{"formula": "bare C54-TiSi2(001) vs. a-SiO2 (4.1 OH/nm²)", "case": "initial uptake of tricarbonyl(trimethylenemethane)ruthenium after the inhibitor pyridine (100 Pa; a full layer wherever it stays), precursor at 10 Pa", "xc": "transition-state theory on r²SCAN+rVV10 (no better than guessing on published processes)", "remark": "this method missed its lab check on sticking probabilities; first steps on ideal surfaces, not a film's selectivity; one patch of a glass that a learned potential made; the limits are for a further step that takes 1 s or no time; the reference surface relaxed to a lower form; the slab has a lower form; this approach missed its lab check on selectivity; uptake on TiSi2(001) is rough", "lower limit of the base-10 logarithm of the rate of uptake on TiSi2(001) relative to that on SiO2 at 250 °C": -16.6, "lower limit of the base-10 logarithm of the rate of uptake on TiSi2(001) relative to that on SiO2 at 350 °C": -14.0, "upper bound on log10(r_TiSi2(001)/r_SiO2) at 250 °C": -15.1, "upper bound on log10(r_TiSi2(001)/r_SiO2) at 350 °C": -10.7}
{"formula": "wurtzite gallium nitride", "sg": "P63mc", "case": "As_N center, charge +1, spin 1/2, about C1 symmetry, nucleus: Ga with 3 N at 1.90 to 1.91 Å and 1 As at 2.36 Å, 2.36 Å from the atom with the most spin", "xc": "HSE", "remark": "the isotropic part lacks core polarization", "Fermi contact term for ⁶⁹Ga [MHz]": -108, "Ga-69 dipolar hyperfine constant A_dip (A∥ = A_iso + 2A_dip) [MHz]": 35.2}
{"formula": "dried amorphous SiO2, with strained, exposed Si and 1.4 free OH per nm²", "case": "intact adsorbed BuNH2, coverage 0.69 per nm²", "xc": "r²SCAN on r²SCAN+rVV10 geometries", "remark": "one small patch, and a learned potential made the glass; the surface is metastable, as it has a lower form", "vacuum-level shift upon adsorption (vs. the adsorbate-free surface) [eV]": -1.04}
{"formula": "Li5In4", "sg": "P-3m1", "case": "r2SCAN structure", "xc": "r²SCAN + SOC + Boltzmann transport with a constant mean free path", "remark": "not checked against measurements", "transverse orbital magnetoresistance ratio averaged over three axes for field times mean free path of 100 T nm [%]": 1.4, "transverse orbital magnetoresistance ratio averaged over three axes for field times mean free path of 1000 T nm [%]": 33, "orbital LMR at B × MFP = 100 T nm (mean of three axes) [%]": 0.72, "orbital LMR at B × MFP = 1000 T nm (mean of three axes) [%]": 26}
{"formula": "gas-phase dissociative ionization e⁻ + RuCpH → RuH + Cp⁺ + 2 e⁻", "xc": "B2GP-PLYP-D3(BJ)//ωB97X-D3(BJ)", "remark": "not checked against measurements", "thermodynamic energy threshold E_thr at 0 K [eV]": 12.26}
{"formula": "nickel monoaluminide (NiAl)", "sg": "Pm-3m", "case": "under a constant hydrostatic pressure of 8 GPa, in tension along [100], other stresses relaxed, stress and strain counted from the hydrostatic state", "xc": "RPBE", "tensile stress (true) at 1% extension [GPa]": 1.04, "tensile stress (true) at 2.5% extension [GPa]": 2.33, "tensile stress (true) at 5% extension [GPa]": 4.06, "tensile stress (true) at 7.5% extension [GPa]": 5.45, "tensile stress (true) at 10% extension [GPa]": 6.69, "tensile stress (true) at 12.5% extension [GPa]": 7.79}
{"formula": "divanadium nitride (V2N)", "sg": "P-31m", "case": "Cu_i center", "xc": "PBEsol on r²SCAN geometries", "remark": "not checked against measurements", "dissolution energy of Cu, referenced to bulk Cu [eV]": 4.92}
{"formula": "electron-impact ion-pair formation from gas-phase (CF3)2CHOH giving rearranged CF3CH(O)CF3⁺ and H⁻", "case": "parent molecule: hexafluoroisopropanol", "xc": "B2GP-PLYP-D3(BJ)//ωB97X-D3(BJ)", "remark": "not checked against measurements", "thermodynamic energy threshold E_thr at 0 K [eV]": 12.23}